{"formula": "orthorhombic AgAuAl", "sg": "Fmm2", "xc": "MACE-MPA-0 (machine-learned potential)", "energy of mixing from Au2Al and Ag2Al in the I4/mmm structure [meV/atom]": -23.90}
{"formula": "monoclinic KGaSe₂", "sg": "C2/c", "case": "(001) face, thickness t = 16.1 Å", "xc": "PBEsol", "ionization potential [eV]": 5.37}